DFT results

## H2O2(ad) → 2 OH(ad) on Rh(111) (PF3 precoverage: 3.0 nm⁻²), supercell area of 1.01 nm²
rev-vdW-DF2 results
transition-state O–O bond length for the bond being broken: 1.56 angstrom
TS imaginary mode frequency with a frozen slab (absolute value): 313 cm⁻¹
net Bader charge of the adsorbate at the transition state: -0.03 e
ΔZPE‡ (forward): -0.03 eV